We ran r2SCAN+rVV10 on Fm$\bar{3}$m ZrO$_2$(110) (distorted by relaxation) on top of Im$\bar{3}$m Ta(110) (remark: it rests on a soft mode; an idealized interface; this method failed its lab check) and found that its inverse interface capacitance (electronic and ionic response) is 0.9 m²/F and its added EOT (electronic + ionic response) is 0.3 Å.
When Cmc21 Si2N2O(110) on Fm-3m HfN(100) is calculated with r2SCAN+rVV10 (remark: an idealized interface; this method failed its lab check), the inverse interface capacitance (electronic and ionic response) is -1.4 m²/F and the added EOT (electronic + ionic response) is -0.5 Å.
When P2$_1$/c HfO$_2$(10$\bar{1}$) on top of Pm$\bar{3}$m NiAl(110) is calculated with r2SCAN+rVV10 (remark: an idealized interface; this method failed its lab check), the inverse interface capacitance (electronic and ionic response) is 0.6 m²/F and the added EOT (electronic + ionic response) is 0.2 Å.
We ran r2SCAN+rVV10 on amorphous SiO2 on Si(111), slab 1 of 3 (remark: an idealized interface; not checked against measurements) and found that its inverse interface capacitance (electronic and ionic response) is 5.1 m²/F and its added EOT (electronic + ionic response) is 1.8 Å.
We ran r2SCAN+rVV10 on P6$_3$mc BeO(10$\bar{1}$0) on top of P4$_2$/mnm RuO$_2$(101) (remark: an idealized interface; this method failed its lab check) and found that its inverse interface capacitance (electronic and ionic response) is -1.0 m²/F and its added EOT (electronic + ionic response) is -0.3 Å.
We ran r2SCAN+rVV10 on P41212 SiO2(100) on Fm-3m Al(110) (remark: an idealized interface; this method failed its lab check) and found that its inverse interface capacitance (electronic and ionic response) is 1.5 m²/F and its added EOT (electronic + ionic response) is 0.5 Å.
We ran r2SCAN+rVV10 on Pnma YScO3(110) on P42/mnm MoO2(100) (remark: an idealized interface; this method failed its lab check) and found that its inverse interface capacitance (electronic and ionic response) is 0.8 m²/F and its added EOT (electronic + ionic response) is 0.3 Å.
When P6$_3$mc AlN(11$\bar{2}$0) on top of Im$\bar{3}$m Ta(100) is calculated with r2SCAN+rVV10 (remark: an idealized interface; this method failed its lab check), the inverse interface capacitance (electronic and ionic response) is -1.0 m²/F and the added EOT (electronic + ionic response) is -0.3 Å.
When Pm$\bar{3}$m LaAlO$_3$(110) on top of P4/mmm TiAl(110) is calculated with r2SCAN+rVV10 (remark: an idealized interface; this method failed its lab check), the inverse interface capacitance (electronic and ionic response) is -1.8 m²/F and the added EOT (electronic + ionic response) is -0.6 Å.
When Fm$\bar{3}$m BaF$_2$(111) on top of graphene is calculated with r2SCAN+rVV10 (remark: an idealized interface; this method failed its lab check), the inverse interface capacitance (electronic and ionic response) is 4.8 m²/F and the added EOT (electronic + ionic response) is 1.7 Å.
When Pm$\bar{3}$m LaAlO$_3$(110) on top of Fm$\bar{3}$m TiN(100) is calculated with r2SCAN+rVV10 (remark: an idealized interface; this method failed its lab check), the inverse interface capacitance (electronic and ionic response) is -0.8 m²/F and the added EOT (electronic + ionic response) is -0.3 Å.
We ran r2SCAN+rVV10 on Pca2$_1$ HfO$_2$(100) on top of Im$\bar{3}$m Mo(100) (remark: an idealized interface; this method failed its lab check) and found that its inverse interface capacitance (electronic and ionic response) is -0.1 m²/F and its added EOT (electronic + ionic response) is 0.0 Å.
We ran r2SCAN+rVV10 on Fm$\bar{3}$m MgO(100) on top of Im$\bar{3}$m W(100) (remark: an idealized interface; this method failed its lab check) and found that its inverse interface capacitance (electronic and ionic response) is -1.5 m²/F and its added EOT (electronic + ionic response) is -0.5 Å.
When P4/nmm LaOF(001) on top of P6$_3$/mmc Ru(10$\bar{1}$0) is calculated with r2SCAN+rVV10 (remark: an idealized interface; this method failed its lab check), the inverse interface capacitance (electronic and ionic response) is 0.2 m²/F and the added EOT (electronic + ionic response) is 0.1 Å.
When Cm ScAl3N4(010) on Fm-3m Au(111) is calculated with r2SCAN+rVV10 (remark: an idealized interface; this method failed its lab check), the inverse interface capacitance (electronic and ionic response) is -1.2 m²/F and the added EOT (electronic + ionic response) is -0.4 Å.
When Pnma YScO$_3$(100) on top of Fm$\bar{3}$m Pt(110) is calculated with r2SCAN+rVV10 (remark: an idealized interface; this method failed its lab check), the inverse interface capacitance (electronic and ionic response) is 0.6 m²/F and the added EOT (electronic + ionic response) is 0.2 Å.